[HSE] ordered Sr0.5Ca0.5S3 (No. 81): conduction-band effective mass = 0.51 m_0
[vdW-DF3-opt1] Na2ZnGeCl6 (R3): conduction-band effective mass = 0.83 m_0
[PBEsol+D3(BJ)] Ca2ZnNAs (P21/m): conduction-band effective mass = 0.69 m_0
[MGGAC] HfPb2GeO8 (Cmm2): conduction-band effective mass = 0.24 m_0
[GGA-PBEsol] Ag2CaCl4 (No. 12): conduction-band effective mass = 0.41 m_0
[r²SCAN] CuCdAlS3 (No. 8): conduction-band effective mass = 0.21 m_0
[r2SCAN+rVV10] ordered Na0.5Li1.5BeTe0.5S1.5 (No. 8): conduction-band effective mass = 0.76 m_0
[GGA-PBEsol] Sn2HgO2Cl2 (No. 12): conduction-band effective mass = 0.53 m_0